Computed values

Compound	Symmetry	Theory	Remark	net magnetic moment μ [μB/atom]
tetragonal As3 Hf2 Se1	P4mm	r²SCAN+rVV10	-	0.00
O3-NaCoO2	-	r²SCAN+rVV10	-	0.00
tetragonal H2 Ni3 Se1	P4/nmm	r²SCAN	the magnetic order is undecided	0.07
trigonal ordered In0.25Ga0.5Al0.25S	P3m1	r²SCAN	-	0.00
Hg2CdSeS2	Cmc21	r²SCAN+rVV10	-	0.00
orthorhombic Cu3 H4 Li1	Pnma	HSE06	-	0.00
triclinic B2 Re1 S4	P-1	r²SCAN+rVV10	-	0.00
hexagonal B1 Be1 C1 Li2 N1	P-6m2	r²SCAN	-	0.00
tetragonal Ge1 Pd4 Rh4	I4/mmm	r²SCAN	-	0.00
monoclinic B1 F7 S1	Cc	HSE06+D3	-	0.00
tetragonal Al4 Ge1 Te1	P4/nmm	r²SCAN+rVV10	-	0.00
orthorhombic Si2 Tc3 Y1	Cmcm	r²SCAN+rVV10	-	0.00
D019 Ti3In	P63/mmc	PBEsol	-	0.00
rhombohedral Cs1 Sc1 Te2	R-3m	HSE06	-	0.00
cubic In1 Ni2 O4	Fd-3m	r²SCAN	-	0.43
tetragonal Ba2 Nb2 O12 Pb1 Ti2 Tl1	P-4m2	r²SCAN	-	0.00
As2TeSe2	R-3m	r²SCAN+D4	-	0.00
In2ZrS4	Imma	r²SCAN	-	0.00
Ni2MnS3	Imm2	r²SCAN	-	0.17
Y2ScCS2	P63/mmc	r²SCAN	the magnetic order is undecided	0.09
tetragonal Be1 Mg1 O2	I-42d	HSE06	-	0.00
cubic Ca1 Cd1 Si1	F-43m	r²SCAN+rVV10	-	0.00
hexagonal Ba5 Hg3	P63/mcm	r²SCAN	-	0.09
Ge4As3	R-3m	optB86b-vdW	-	0.00
tetragonal As1 Se1 Zr2	P4/mmm	r²SCAN	-	0.00
BiGeTe3	P-31m	r²SCAN+rVV10	-	0.00
ScFeCo4Ga2	I41/amd	PBEsol	-	0.63
CuAgAsP3	P21/c	r²SCAN+rVV10	-	0.00
Rh2Zn3	I4/mmm	r²SCAN	-	0.00
K2LiSi4As5Te2	Cmc21	r²SCAN	-	0.00
tetragonal Cu1 H4 Li2	I4/mmm	r²SCAN	-	0.00
monoclinic O24 P5 Rh6 V1	C2	r²SCAN	-	0.00